First-principles data

With r2SCAN with HSE06 band edges, we obtain for a tantalum-site vacancy (VTa) in ZnTa2O6 (space group P42/mnm) a transition level above valence band (0/-5) of 1.53 eV and a transition level below conduction band (0/-5) of 2.94 eV.

With hybrid DFT (HSE06), we obtain for europium on the gallium site (EuGa) in ordered GaAs0.25P0.75 (space group P-43m) a transition level above valence band (0/-1) of 0.84 eV and a transition level below conduction band (0/-1) of 1.10 eV.

With r2SCAN with HSE06 band edges, we obtain for cobalt on the aluminum site (CoAl) in BaAl4O7 (space group Pmn21) (site 4b at 0.25 0.18 0.47) a transition level above valence band (+1/0) of 1.41 eV, a transition level below conduction band (+1/0) of 4.65 eV, a transition level above valence band (0/-1) of 3.36 eV, a transition level below conduction band (0/-1) of 2.69 eV, a transition level above valence band (-1/-2) of 5.73 eV and a transition level below conduction band (-1/-2) of 0.33 eV.

With DD-RSH-CAM, we obtain for lithium on the zinc site (LiZn) in ordered Mg0.75Zn0.25O (space group P4/mmm) (remark: further charges may be stable) a transition level above valence band (+1/-1) of 0.78 eV and a transition level below conduction band (+1/-1) of 5.71 eV.

With r2SCAN with HSE06 band edges, we obtain for an interstitial titanium atom (Ti_i) in GaAs (remark: further charges may be stable) a transition level above valence band (+2/+1) of 0.44 eV and a transition level below conduction band (+2/+1) of 0.91 eV.

With r2SCAN+rVV10 with HSE06 band edges, we obtain for lanthanum on the mercury site (LaHg) in CuHg2AlSe4 (space group I-4) (site 2c at 0 0.5 0.25) a transition level above valence band (+1/0) of 0.87 eV and a transition level below conduction band (+1/0) of 0.00 eV.

Calculations on antisite zinc on the arsenic sublattice (ZnAs) in LaZn3As3 (space group Pnma) (site 4c at 0.14 0.25 0.57) with r2SCAN with HSE06 band edges yield a transition level above valence band (+1/0) of 0.35 eV and a transition level below conduction band (+1/0) of 0.09 eV.

Calculations on nitrogen on the oxygen site (N_O) in Ba3(VO)2(PO4)4 (space group P-1) (site 2i at 0.05 0.48 0.13) with r2SCAN with HSE06 band edges yield a transition level above valence band (0/-1) of 2.07 eV and a transition level below conduction band (0/-1) of 1.15 eV.

With hybrid DFT (HSE06), we obtain for Mg on Na's site in NaLuS2 (space group R-3m) (remark: further charges may be stable) a transition level above valence band (+1/0) of 3.23 eV and a transition level below conduction band (+1/0) of 0.05 eV.

Calculations on an oxygen-site vacancy (VO) in X1 phase Y2SiO5 (site 4e at 0.29 0.07 0.34) with hybrid DFT (HSE06) yield a transition level above valence band (+2/0) of 3.67 eV, a transition level below conduction band (+2/0) of 2.85 eV, a transition level above valence band (0/-1) of 5.95 eV, a transition level below conduction band (0/-1) of 0.57 eV, a transition level above valence band (-1/-2) of 6.15 eV and a transition level below conduction band (-1/-2) of 0.36 eV.

With hybrid DFT (HSE06), we obtain for antimony on the germanium site (SbGe) in CaGe(BO3)2 (space group R-3) a transition level above valence band (+1/-1) of 4.48 eV and a transition level below conduction band (+1/-1) of 2.22 eV.

Calculations on interstitial oxygen (O_i) in BaMg(CO3)2 (space group R-3) with hybrid DFT (HSE06) (remark: further charges may be stable) yield a transition level above valence band (0/-2) of 2.67 eV and a transition level below conduction band (0/-2) of 3.59 eV.